Q: What does HSE06 give for MnPdCl6 (P-31m)?
A: The calculated band gap is 1.8 eV.

Q: What does r2SCAN give for NiPt (#3)?
A: The calculated band gap is 0.0 eV.
In the lab, Pt0.5Ni0.5 (alloy, disordered fcc, Fm-3m) shows a band gap of 0 eV (a metal, no gap).

Q: What does HSE06 give for CaRhIr (#74)?
A: The calculated band gap is 0.0 eV.

Q: What does HSE06 give for Eu(NH3)2Br2 (C2/m)?
A: The calculated band gap is 2.8 eV.